Calculated properties

| compound | symmetry | theory | result |
|---|---|---|---|
| Mn₄OF₆ | P6₃mc, No. 186 | r2SCAN+U | nearest-neighbour bond length d(Mn–O) 1.95 Å; nearest-neighbour bond length d(Mn–F) 2.09 Å |
| Ba3YB24 | P4/mmm | r²SCAN | first-neighbor distance r(B–B) 1.63 Å; nearest-neighbour bond length d(Y–B) 3.05 Å; nearest-neighbour bond length d(Ba–B) 3.10 Å |
| Bi₄V₂O₁₁ | P2₁, No. 4 | r²SCAN | nearest-neighbour bond length d(V–O) 1.68 Å; nearest-neighbour bond length d(Bi–O) 2.09 Å |
| K₂TiAt₆ | Fm3̄m, No. 225 | r2SCAN+rVV10 | nearest-neighbour bond length d(Ti–At) 2.85 Å; nearest-neighbour bond length d(K–At) 4.07 Å |
| Na₃Al(BO₃)₂ | P3̄m1, No. 164 | r²SCAN | nearest-neighbour bond length d(B–O) 1.37 Å; nearest-neighbour bond length d(Al–O) 1.92 Å; nearest-neighbour bond length d(Na–O) 2.31 Å |
| La2Ir4GaAs3 | P-4m2 | r²SCAN | nearest-neighbour bond length d(Ir–As) 2.43 Å; nearest-neighbour bond length d(Ir–Ga) 2.50 Å; nearest-neighbour bond length d(La–Ir) 3.24 Å |
| ThNiSi | I41md | r²SCAN | nearest-neighbour bond length d(Ni–Si) 2.33 Å; nearest-neighbour bond length d(Th–Ni) 3.03 Å |
| MgAs₂I₈ | P1̄, No. 2 | r2SCAN+rVV10 | nearest-neighbour bond length d(As–I) 2.58 Å; nearest-neighbour bond length d(Mg–I) 2.86 Å |
| Cs6InAs3 | P21/m | r2SCAN+rVV10 | nearest-neighbour bond length d(In–As) 2.59 Å; nearest-neighbour bond length d(Cs–As) 3.57 Å; first-neighbor distance r(Cs–Cs) 3.62 Å |
| Cm₂TeI₂ | R3̄m, No. 166 | r2SCAN+rVV10 | minimum Cm–Te interatomic distance 3.04 Å; minimum Cm–I interatomic distance 3.19 Å |
| Sc₂HfPd₃Ge₃ | Amm2, No. 38 | r²SCAN | nearest-neighbour bond length d(Pd–Ge) 2.56 Å; nearest-neighbour bond length d(Hf–Ge) 2.78 Å; nearest-neighbour bond length d(Sc–Ge) 2.81 Å |
| CdIn6Cl8 | R-3 | r2SCAN+rVV10 | nearest-neighbour bond length d(Cd–Cl) 2.61 Å; nearest-neighbour bond length d(In–Cl) 2.82 Å |